DFT results

Q: What does PET-OMAD-S (machine-learned potential) give for orthorhombic AlLa [Cmcm]?
A: The modulus of rigidity (Hill average) is 34.47 GPa, the Young's modulus (Voigt–Reuss–Hill average) is 85.20 GPa, the Poisson's ratio (Voigt–Reuss–Hill average) is 0.236, the longitudinal acoustic velocity (polycrystalline average) is 4.290 km/s, the v_t (polycrystal) is 2.523 km/s and the Θ_D (elastic) is 283.1 K.

Task: estimate the DFT-HSE06 result for the Zn_Ni defect (site 3 of 4) in monoclinic Co₂Fe₃Ni₇ [Pm] (1 in 14).
Answer: DOS near E_F (about ±0.4 eV) 0.226 states/eV per atom, spin polarisation of the electronic states near the Fermi level -17.39 %, total magnetization of the cell 36.03 μB and maximum local spin moment 3.390 μB

Q: What does DFT-r2SCAN give for the Mo_Hf defect in orthorhombic ordered Hf₀.₅Zr₁.₅N [Cmmm] (1 in 4)?
A: The DOS near E_F (about ±0.4 eV) is 0.430 states/eV per atom.

Task: estimate the DFT-PBEsol result for the (010) surface of HgZn2O3 [Fdd2] (15.3 Å film).
Answer: surface formation energy 0.61 J m-2

Task: estimate the DFT-HSE06 result for Sb substituting for Ca in Ca2Al2O5 [Ima2] (1 in 8).
Answer: substitutional energy 7.00 eV

Q: What does DFT-r2SCAN give for monoclinic IrSb₂ [P2₁/c]?
A: The separation of the closest pair of atoms is 2.614 angstrom.

Task: estimate the DFT-r2SCAN result for the neutral As_Ga defect (site 1 of 2) in monoclinic AsGa₂In₂N₃ [Cm] (32-atom cell).
Answer: DOS near E_F (about ±0.4 eV) 0.113 states/eV per atom

Task: estimate the SevenNet-0 (machine-learned potential) result for the (001) surface of AgCuF3 [Pnma] (11.0 Å film).
Answer: surface formation energy 0.22 J m-2

Task: estimate the r²SCAN+rVV10 result for monoclinic ordered Al₀.₅Ga₀.₅In₃N₃As [Cm].
Answer: formation energy from the elements -0.22 eV atom⁻¹

Task: estimate the DFT (LDA) result for the (110) tetragonal IrNiO₄ surface [I4₁md] (6.6 Å film) (remark: doubtful: it includes the strain energy of another functional's geometry).
Answer: surface formation energy 2.13 J m-2

Q: What does PET-OMAD-S (machine-learned potential) give for the Sb_Nb defect in a sheet of NbS₈Sn₃ (1 in 4)?
A: The substitutional energy is 1.85 eV.

Task: estimate the DFT-r2SCAN result for the Cd_Mg defect in tetragonal MgPt₂W [P4/mmm] (1 in 8).
Answer: substitutional energy 0.76 eV

Task: estimate the rSCAN result for IrAl3 [P63/mmc].
Answer: DOS near E_F (about ±0.4 eV) 0.195 states/eV per atom

Task: estimate the BEEF-vdW result for the (001) monoclinic Co₂Sc₅ surface [C2/c] (9.5 Å film).
Answer: DOS near E_F (about ±0.2 eV) 1.084 states/eV per atom

Q: What does optPBE-vdW give for monoclinic Al₅Cu₃IrRu [Cm] (remark: doubtful: it includes the strain energy of another functional's geometry)?
A: The excess enthalpy over a mechanical mixture of C2/m Ir₂Cu₃Al₅ and C2/m Ru₂Cu₃Al₅ is 2.810 meV per atom.

Task: estimate the DFT (LDA) result for the (110) cubic MoV surface [Pm-3m] (12.9 Å film).
Answer: DOS near E_F (about ±0.2 eV) 0.893 states/eV per atom

Task: estimate the HISS result for the (10-11) surface of Ba2SeH2 [P-3m1] (17.3 Å film).
Answer: calculated E_g (direct) 2.960 eV

Experimentally, GeO2 (amorphous) has a density of 3.604 g/cm³.
Q: What does DFT-r2SCAN give for monoclinic GeO₂ (germanium dioxide) [Cc]?
A: The lattice parameter along the a axis is 5.128 angstrom, the lattice parameter b is 8.882 angstrom, the unit cell dimension c is 8.526 angstrom, the mass per unit volume is 3.581 g/cc, the average distance from each atom to its closest neighbor is 1.740 angstrom and the β angle of the conventional unit cell is 91.83 deg.

Task: estimate the DFT-r2SCAN result for the (110) surface of IrRhZnAl [F-43m] (10.5 Å film).
Answer: DOS near E_F (about ±0.2 eV) 0.360 states/eV per atom

Q: What does DFT-r2SCAN give for Zr substituting for Er in RbErO2 [R-3m] (1 in 7)?
A: The calculated widest gap in the density of states around E_F is 2.865 eV and the calculated highest occupied to lowest unoccupied eigenvalue gap is 0.000 eV.

Q: What does DFT-r2SCAN give for the (010) surface of Ag3GaAl2 [Pmmn] (4.4 Å film)?
A: The calculated E_g is 0.00 eV.

Task: estimate the DFT-r2SCAN result for the (100) orthorhombic Ag₃CuIn surface [Pnma] (3.5 Å film).
Answer: DOS near E_F (about ±0.2 eV) 0.438 states/eV per atom

Task: estimate the DFT-r2SCAN result for the neutral Vac_I defect (site 3 of 3) in monoclinic I₃Y₂ [C2/m] (30-atom cell, I-rich) (remark: doubtful: it includes the strain energy of another functional's geometry).
Answer: energy of formation 3.38 eV

Q: What does MACE-MPA-0 (machine-learned potential) give for orthorhombic Al₂NiTi [Cmcm]?
A: The bulk modulus B_0 is 112 GPa.

Measurements on undoped As2Te3 (monoclinic, C2/m) find a band gap of 1.0 eV (0 K).
Q: What does DFT-HSE06 give for the Fe_Te defect (site 3 of 3) in α-arsenic telluride (1 in 18)?
A: The calculated widest gap in the density of states around E_F is 0.473 eV, the calculated highest occupied to lowest unoccupied eigenvalue gap is 0.473 eV, the total magnetization of the cell is 2 μB and the maximum local spin moment is 2.989 μB.

Task: estimate the DFT-r2SCAN result for monoclinic AsGa₂N [Cm].
Answer: lattice parameter along the a axis 13.18 angstrom, lattice parameter b 3.603 angstrom and unit cell dimension c 6.221 angstrom

Q: What does MACE-MPA-0 (machine-learned potential) give for Al5GaP4As2 [Cm]?
A: The bulk modulus B_0 is 90 GPa.

Q: What does PET-MAD-S 1.6 (machine-learned potential) give for a neutral Rh-on-Sc antisite (site 1 of 2) in Sc2Rh4ZnGa [P4/mmm] (32-atom cell, from the pure elements)?
A: The energy of formation is 2.99 eV.

Task: estimate the DFT-PBEsol result for the Sb_S defect (next to 6 Sr) in tetragonal PbS₅Sr₄ [I4/mmm] (1 in 25).
Answer: total magnetization of the cell 1 μB and maximum local spin moment 0.461 μB

Task: estimate the DFT (LDA) result for the (110) tetragonal ordered HgS₀.₅Se₀.₅ surface [I-42d] (8.5 Å film).
Answer: CBM depth below vacuum 4.88 eV

Q: What does DFT-HSE06 give for the (10-10) hexagonal Ga₃Ir₂NiTi₃ surface [P-62m] (12.3 Å film)?
A: The calculated E_g is 0.00 eV.

Task: estimate the SevenNet-l3i5+D3(BJ) (machine-learned potential) result for the neutral Vac_Zr defect in a sheet of Br₂S₂Zr (30-atom cell, from the pure elements).
Answer: energy of formation 6.28 eV